Simulation summary

* RuO<sub>2</sub>/o-Hf<sub>0.5</sub>Zr<sub>0.5</sub>O<sub>2</sub>/RuO<sub>2</sub> stack in short circuit ((001)-oriented Pca2_1 film, O-terminated (100) electrodes), 8 cation planes thick, ordered alloy, rutile RuO2 strained to fit the film, abrupt single-domain model, polarization counted from cubic fluorite, with 1/2 O removed and 1/2 N added for each outermost cation at its top interface, polarized away from the top interface: spin-polarized r2SCAN+rVV10 on geometries relaxed without spin (remark: not checked against measurements; an electrode reconstructed; an energy is sensitive to spin; the reference film became distorted at an interface; includes any change in the interface's reconstruction) energy change from the stoichiometric interface (relative to O2 and N2 at 0 K, uncorrected) 2.64 eV per O replaced